Computed values

## Sc6N3S2O (C2/m)
r2SCAN meta-GGA results
average nearest-neighbor distance around O (CN = 6): 2.408 Å
average nearest-neighbor distance around S (CN = 6): 2.537 Å